First-principles data

Task: estimate the DFT-PBEsol result for SnHfSi2O8 (space group C2/m).
Answer: lowest optical phonon frequency at Γ (imaginary shown as negative) 90.41 cm⁻¹, mean high-frequency relative permittivity 4.256, mean phonon thermal conductivity κph at a temperature of 300 K 13.24 W/m-K, average κL at 300 K (isotopically pure) 13.41 W/m-K and directionally averaged long-wavelength refractive index 2.063

Task: estimate the TASK result for PtNi (space group R-3m).
Answer: net magnetic moment μ 0.57 μ_B/atom
In the lab, PtNi (disordered, Fm-3m) shows a saturation moment per atom of 0.25 μB (disordered, vibrating sample magnetometer).

Q: What does MACE-MPA-0+D3(BJ) (machine-learned potential) give for ZrRhBi (space group F-43m) (+2% biaxial strain in the (001) plane)?
A: The V/N is 22.1 Å³ per atom.

Task: estimate the r2SCAN+SOC result for HfNbV2C4 (space group Cmmm).
Answer: calculated bandgap energy 0.00 eV

Task: estimate the EV93 result for Cu2CdSiSSe3 (space group Cm) (remark: doubtful).
Answer: mean high-frequency relative permittivity 7.885 and directionally averaged long-wavelength refractive index 2.808

Q: What does MS-PBEl give for Si5C3 (space group I-42m) (under uniaxial strain of +3% in the [001] direction)?
A: The V/N is 12.8 Å³ per atom.

Q: What does DFT (r2SCAN) give for BeHg3S2Te2 (space group R3m)?
A: The crystallographic density Dx is 7.066 g cm⁻³, the mean nearest-neighbor separation is 2.457 Å, the unit-cell parameter a is 4.243 Å, the unit-cell parameter c is 42.05 Å and the average of the 4 shortest interatomic distances from the Hg site is 2.675 Å.

Q: What does hybrid DFT (HSE06) give for Cu8Se3O (space group F-43m) (remark: doubtful: the cell and its end members may not have kept one structure)?
A: The ΔH_mix relative to Cu2O (Pn-3m) and Cu2Se (Pn-3m) is 84.31 meV/atom.